compound & symmetry & case & method & cell volume per atom [A^3/atom] \\
\hline
cubic K$_2$TlScBr$_6$ & Fm$\bar{3}$m & at 8 GPa & DFT-LDA & 28.7 \\
hexagonal Y$_5$AlP$_6$ & P$\bar{6}$m2 & - & GGA-PBEsol & 26.0 \\